Calculated properties

1. aluminium nitride (AlN), Ca$_{\mathrm{Al}}$–Mg$_{\mathrm{Al}}$ center, charge -1, spin 1/2, about Cs symmetry: DD-PBE0 on HSE06 geometries sum of Al atomic spin populations 0.00 electrons, sum of Ca atomic spin populations 0.05 electrons, sum of Mg atomic spin populations 0.00 electrons, sum of N atomic spin populations 0.95 electrons
2. alpha-aluminium oxide, La$_{\mathrm{Al}}$–H$_{\mathrm{i}}$ center, charge 0, spin 1/2, about C1 symmetry: DD-PBE0 on HSE06 geometries (remark: this charge is never the stable one) sum of Al atomic spin populations 0.02 electrons, sum of H atomic spin populations 0.67 electrons, sum of La atomic spin populations 0.00 electrons, sum of O atomic spin populations 0.32 electrons